Computed values

When the fragmentation of surface-bound SiH3SiH2 into surface-bound SiH3 and SiH2 on the silicon-terminated (10-11) face of MoSi2 in its hexagonal form is calculated with harmonic transition-state theory on rev-vdW-DF2 (remark: this method missed its lab check on barriers; a bond is so stretched that an adsorbate may be little more than its pieces; further bonds break past the saddle), the log10 k_fwd (s⁻¹) at 200 °C is 11.2, the log10 k_fwd (s⁻¹) at 300 °C is 11.7 and the log10 k_fwd (s⁻¹) at 400 °C is 12.1. When interstitial H next to interstitial H in HfZrO4 in Pc (polar orthorhombic phase, Hf and Zr in alternate (001) planes, charge 0, C1 symmetry, local vibrational mode: the 2nd highest of 4, a rattling of H2 mixed with its rotation, which is far from harmonic) is calculated with r2SCAN, the isotope shift of the harmonic frequency on replacing both H atoms of the defect with D is -327.8 cm^-1 and the ν(H)/ν(D) (harmonic, H → D at both defect H atoms) is 1.386. We ran r²SCAN+rVV10//rev-vdW-DF2 on an adlayer of atomic C on Al-terminated θ-CuAl2(001) (1.46 nm² cell) (remark: not checked against measurements; the surface itself rearranges) and found that its E_f per adsorbate at 8.2 nm⁻² (average, referenced to CH4(g) and H2(g)) is 1.94 eV and its E_f per adsorbate at 10.9 nm⁻² (average, referenced to CH4(g) and H2(g)) is 2.03 eV. When a parallel bilayer of GaSe-type AlS on H-MoTe2 in AbA AbbA stacking (atomic planes listed from the bottom, A/B/C for anions, layers strained to share one in-plane unit cell) is calculated with rev-vdW-DF2 (remark: not checked against measurements; sensitive to the choice of valence shells), the energy relative to AbA BccB stacking is 70.16 meV per unit cell and the vdW gap d_vdW (atomic plane to atomic plane) is 3.941 Å. We ran r²SCAN+rVV10 on the removal of one surface atom as Al(g) on initially bare Al(100), after adsorbing 9.4 H per nm² (1.27 nm² cell) (remark: not checked against measurements; an upper bound) and found that its lowest-energy removal cost among the sites examined, any ligands taken off the surface is 4.50 eV. We ran r²SCAN with HSE06 band edges on an interstitial tantalum atom in trigonal yttrium oxyfluoride (Δμi = 0 for all elements, relative to the elemental phases) (remark: a lower state may be missing; an unsure finite-size correction; not checked against measurements) and found that its defect formation energy E^f for a mid-gap Fermi level is 4.17 eV and its energetically most favorable charge state, Fermi level halfway between VBM and CBM is 3 e. When an In atom (bonded to 6 O at 2.06 to 2.28 Å) in a-InGaZnO (In:Ga:Zn = 3:1:2) (no defects, quench #2) is calculated with LAK on r²SCAN geometries (remark: such values missed their lab check, which had only other elements; a learned potential made the glass), the ¹¹⁵In C_Q is 183 MHz. We ran r²SCAN molecular dynamics on one impact of a neutral 14 eV Ar atom on graphite(0001) (incident at 45° from the normal, on a line that passes 1.26 Å from C at the top and 0.43 Å from C at the top, slab at 0 K, depths below the host's highest atom, negative above it) (remark: one trajectory, not a mean) and found that its Ek(slab) after 46.8 fs is 3.29 eV, its Ek(slab) after 59.1 fs is 3.35 eV, its Ek(slab) after 71.3 fs is 3.63 eV, its Ek(slab) after 83.3 fs is 3.66 eV, its Ek(slab) after 95.3 fs is 3.82 eV and its Ek(slab) after 107.3 fs is 2.94 eV. When gaseous CrO2Br (name: bromodioxochromium) is calculated with ωB97M-V//ωB97X-D3(BJ) (remark: not checked against measurements; the double hybrid and the other functionals disagree; spin-contaminated), the vertical ionization potential is 10.95 eV. We ran PBE0-D3(BJ)//ωB97X-D3(BJ) on the gas-phase dissociative electron attachment e⁻ + AuMe(NH3) → Au(NH3)⁻ (as loosely held pieces) + CH3 (remark: not checked against measurements) and found that its 0 K thermochemical limit for the reaction is 1.46 eV. We ran optB88-vdW//r²SCAN+rVV10 on the reaction O-[C3H9Si]* + Ru(acac)3 → O-Ru(acac)2* + [C3H9Si]acac (Ru(acac)3 = tris(acetylacetonato)ruthenium) at a full inhibitor layer of (dimethylamino)trimethylsilane (bound by SiMe3(NMe2) + H* → SiC3H9* + C2H7N; 0.7 per nm²) on SiOCH, modeled as methylated amorphous SiO2 with 2.8 Si-CH3 and 1.4 OH per nm² (1.45 nm² of surface per supercell) (remark: not checked against measurements; one patch of a glass that a learned potential made; the slab may have a lower form) and found that its reaction energy from the separated reactants to the adsorbed products is 0.64 eV and its reaction energy from the separated reactants to the separated products is 1.89 eV. When a single O atom inserted into amorphous Ir45Ta55 (energetically most favourable site in one cell, with tantalum neighbours 2.00, 2.04, 2.06 and 2.10 Å away, ZPVE omitted) is calculated with PBEsol on rescaled r²SCAN geometries (remark: not checked against measurements; a site's energy may be too low, if the glass itself settled; a learned potential made the glass), the dissolution energy per atom from gaseous triplet O2 at the most stable site is -3.45 eV. When Ni on Pd's site in free-standing monolayer PdSe2 (pentagonal) is calculated with HSE06 (remark: a charge is only barely stable), the ground-state charge for electron chemical potential at midgap is 0.00 e, the upper limit of the stable charge-state range is 0.00 e and the lower end of the range of stable charges is -1 e. We ran harmonic transition-state theory on rev-vdW-DF2 on Al–Cl scission in adsorbed Al(N(CH3)2)2Cl yielding surface-bound Al(N(CH3)2)2 and Cl fragments on Al/Ni-terminated NiAl(110) (remark: this method missed its lab check on barriers; the saddle has no imaginary mode on a rigid slab) and found that its log10 k_fwd (s⁻¹) at 200 °C is 5.6, its log10 k_fwd (s⁻¹) at 300 °C is 7.2, its log10 k_fwd (s⁻¹) at 400 °C is 8.3, its 300 °C reverse rate constant per site at unit coverages, log10(k/s⁻¹) is 12.5 and its reactive sticking coefficient at 300 °C (log10) is 0.0. We ran LDA on the polar Pca2₁ phase of Hf0.5Zr0.5O2 with 3.12 cat.% Ca and compensating vacancies on 1.56% of O sites ((111) thin film under +2% epitaxial strain, equal biaxial, one Zr16Hf15CaO63 SQS supercell, single-domain, Cartesian 1 along the longest lattice vector of the polar cell, 3 along +P with fluorite as the zero of polarization) (remark: not checked against measurements) and found that its elastic modulus C44 is 75 GPa, its elastic modulus C55 is 70 GPa and its elastic modulus C66 is 103 GPa. When the aqueous cleavage of the Si-Si bond of SiH2(SiH3)-SiH3 (a cluster model of silicon) by water (helped by H3PO4) (3 further explicit waters, etchant at 1 mol/L, an alternative to the lowest path found, direct path with no adduct) is calculated with LC-ωPBE-D3(BJ)/SMD//B3LYP-D4 (remark: this method missed its lab check), the Δ‡G at 25 °C (greatest increase from the reactants or any preceding local minimum) is 164.7 kJ mol⁻¹.